Computed values

Q: What does LDA give for Mo at the Σ11 (113)[1-10] symmetric tilt grain boundary in fcc Cu (substituting for Cu, 4.72 solute atoms per nm²) (remark: the functionals differ on the solute's moment)?
A: The magnetic moment at the Mo solute site is 0.00 Bohr magnetons.